Formula & Space group & Method & Net magnetic moment [μB/atom] & experimental value \\
\hline
o-yttrium manganite & - & r2SCAN & 0.00 & YMnO3 (hexagonal, P63cm): saturation moment per atom 0.04 μB (in a saturating field, average per Mn over oxygen-deficient strained film on Al2O3 with coexisting ferromagnetic and antiferromagnetic regions, SQUID magnetometry) \\
rhombohedral lithium nitrate & R-3c, No. 167 & r²SCAN+rVV10 & 0.00 & - \\
BaSnS2 & P21/c & r²SCAN+rVV10 & 0.00 & - \\
Li3AlSiO5 & Pna21 & r2SCAN & 0.00 & - \\